DFT results

r²SCAN gives V2NiRh (Cmcm) (+1% uniaxial strain along [100]) an electronic density of states near the Fermi level (within about 0.2 eV) of 0.991 states/eV per atom, an energy difference ΔE with respect to the unstrained lattice of 0.532 meV/atom and a uniaxial normal stress (compression negative) of 1.196 GPa.
GGA-PBEsol gives tetragonal TaIr3Mg2 (P4/mmm) (P = 5 GPa) an electronic density of states near the Fermi level (within about 0.2 eV) of 0.379 states/eV per atom, an elastic modulus C11 of 203.1 GPa, an elastic modulus C12 of 227.8 GPa, an elastic modulus C13 of 156.2 GPa, an elastic modulus C33 of 309.6 GPa and an elastic modulus C44 of 106.6 GPa.
WC predicts that trigonal NbTi2O6 (P-31m) has an electronic density of states near the Fermi level (within about 0.2 eV) of 0.714 states/eV per atom and a highest spin moment of any atom of 0.000 μ_B.
vdW-DF3-opt2 gives tetragonal ZrRhAl5 (P4/mmm) ((100) in-plane biaxial strain of -0.8%) an electronic density of states near the Fermi level (within about 0.2 eV) of 0.328 states/eV per atom, an energy difference ΔE with respect to the unstrained lattice of 1.895 meV/atom and an average in-plane stress (σ_xx + σ_yy)/2 (tensile > 0) of -2.203 GPa.
optB88-vdW predicts that Si2C3 (Imm2) (at 2 GPa) has an electronic density of states near the Fermi level (within about 0.2 eV) of 0.139 states/eV per atom.
HSE gives tetragonal Sr2HfSnSe6 (P4mm) an electronic density of states near the Fermi level (within about 0.2 eV) of 0.227 states/eV per atom.
r²SCAN predicts that orthorhombic Sc2Ir2Zn (Immm) (in the unit cell of Sc2Co2Zn) has an electronic density of states near the Fermi level (within about 0.2 eV) of 0.546 states/eV per atom.
HSE12 gives tetragonal MnCo2Ni (I-4m2) an electronic density of states near the Fermi level (within about 0.2 eV) of 0.306 states/eV per atom, a degree of spin polarisation around E_F of -38.14 % and a highest spin moment of any atom of 3.677 μ_B.
r²SCAN predicts that BaNiGa2 (Cmcm) (+3.38% shear strain between [001] and [010]) has an electronic density of states near the Fermi level (within about 0.2 eV) of 0.563 states/eV per atom, an energy difference ΔE with respect to the unstrained lattice of 1.835 meV/atom and a τ of 0.794 GPa.
GGA-PBEsol predicts that tetragonal Zr5Mn3 (P4/mmm) has an electronic density of states near the Fermi level (within about 0.2 eV) of 1.252 states/eV per atom.
HSE predicts that rock-salt ZrN (Fm-3m) (+1.5% shear strain between [001] and [110]) has an electronic density of states near the Fermi level (within about 0.2 eV) of 0.276 states/eV per atom and a mean Fermi speed of 12.10 10⁵ m/s.
GGA-PBEsol gives monoclinic CoNi5 (C2/m) an electronic density of states near the Fermi level (within about 0.2 eV) of 1.310 states/eV per atom, a degree of spin polarisation around E_F of -75.71 % and a highest spin moment of any atom of 1.708 μ_B.